DFT results

| crystal | space group | system | functional | remark | γ$_{surf}$ [J/m^2] |
|---|---|---|---|---|---|
| Zn5In4As4Te5 | Imm2 | (192) surface | r²SCAN+rVV10 | - | 0.56 |
| Ir$_{2}$Ru$_{3}$V | P1, triclinic | (010)-oriented surface | DFT-r2SCAN | - | 2.97 |
| Hf2W3Re | R-3m | (12-32) surface | DFT-r2SCAN | - | 3.42 |
| PbSn$_{3}$Te$_{4}$ | Pm-3m, cubic | (100)-oriented surface | r²SCAN+rVV10 | - | 0.34 |
| MoRuV$_{2}$ | Fm-3m, cubic | (311)-oriented surface | r²SCAN+rVV10 | - | 3.71 |
| C$_{2}$GdKO$_{6}$ | C2/c, monoclinic | (110)-oriented surface | DFT-r2SCAN | - | 0.53 |
| B$_{2}$O$_{7}$Sn$_{2}$ | C2/m, monoclinic | (11-1)-oriented surface | DFT-r2SCAN | - | 0.81 |
| Hg10TiGe4Te20 | I-4 | (001) surface | r²SCAN+rVV10 | - | 0.34 |
| Wadsley–Roth Nb$_{12}$O$_{33}$W | - | (20-1)-oriented surface | DFT-r2SCAN | may be polar | 1.05 |
| Mg2Zn | Ibam | (011) surface | DFT-r2SCAN | - | 0.86 |
| Ho2ScHfRe6Os2 | P3m1 | (10-13) surface | DFT-r2SCAN | - | 2.64 |
| B$_{2}$GaMn$_{2}$ | Cmmm, orthorhombic | (041)-oriented surface | DFT-r2SCAN | - | 1.38 |
| BiSe$_{4}$Te | P2/m, monoclinic | (10-2)-oriented surface | optB86b-vdW | - | 0.35 |
| C$_{5}$Hf$_{6}$O | C2/m, monoclinic | (131)-oriented surface | DFT-r2SCAN | - | 1.80 |
| double perovskite AlO$_{6}$Sr$_{2}$Ta | Fm-3m, cubic | (110)-oriented surface | DFT-r2SCAN | - | 1.65 |
| B$_{2}$HfN$_{2}$O$_{9}$Sn$_{3}$Ti$_{2}$ | P312, trigonal | (11-20)-oriented surface | DFT-r2SCAN | - | 0.97 |